Q: What does CAM-B3LYP give for B7P2As3Sb2 (R3m) (+3.6% biaxial strain in the (11-20) plane)?
A: The atomic volume is 15.2 Å³ per atom.

Task: estimate the GGA-PBEsol result for monoclinic SrCaMg₂ (C2/m, monoclinic).
Answer: length of lattice vector a 8.091 Å, b-axis lattice constant 8.117 Å, unit-cell parameter c 3.988 Å, mass per unit volume 2.236 g cm⁻³, average nearest-neighbor distance ⟨d_NN⟩ 3.489 Å and Sr–neighbour distance averaged over the 14 closest atoms 3.722 Å

Q: What does r²SCAN give for hexagonal FrScTe₂ (P6₃/mmc, hexagonal)?
A: The theoretical minimum direct energy gap is 1.570 eV.

Task: estimate the LAK result for ScRhCuZn (F-43m).
Answer: theoretical band gap E_g 0.00 eV

Q: What does OFR2 give for hexagonal YAgSi (P6̄2m, hexagonal)?
A: The formation energy is -0.64 eV/atom.

Q: What does r²SCAN+D3(BJ) give for V3GaO8 (Cm) (-2.4% uniaxial strain along [010])?
A: The atomic volume is 11.1 Å³ per atom.

Task: estimate the BEEF-vdW result for rhombohedral CdSn₂As₂ (R3̄m, rhombohedral).
Answer: average DOS within approximately ±0.2 eV of the Fermi level 0.326 states/eV per atom

Q: What does GGA-PBEsol give for tetragonal Ta₅Fe (P4/mmm, tetragonal) (+2.4% biaxial strain parallel to (100))?
A: The lowest zone-center optical phonon frequency (negative if imaginary) is 59.25 cm^-1.